Within r²SCAN+rVV10, AlMe2Cl adsorbed on bare amorphous HfO2 (intact molecule, surface coverage 0.84 nm^-2) (remark: one small patch, and a learned potential made the glass) is found to have a shortest bond from adsorbate Cl to surface Hf of 2.52 Å, a shortest bond from adsorbate Al to surface O of 1.79 Å, a largest change in Al-Cl bond length on adsorption of 0.310 Å and a largest change in Al-C bond length on adsorption of 0.019 Å.